formula	symmetry	method	result
Al₃Ga₂Pd	I4cm	r²SCAN	density 5.40 g/cc; decomposition energy (negative if stable) 62 meV atom⁻¹; E_coh per atom 3.72 eV/atom; N(EF) 0.17 per eV per atom
PdSrN	P4₂/mmc	PBEsol	density 6.32 g/cc; N(EF) 0.39 per eV per atom
Cd₂Au₄Ba	I4/mcm	r²SCAN	density 11.78 g/cc; decomposition energy (negative if stable) 46 meV atom⁻¹; E_coh per atom 3.00 eV/atom; N(EF) 0.40 per eV per atom
NaYGe2N4	I-4	LDA	density 5.32 g/cc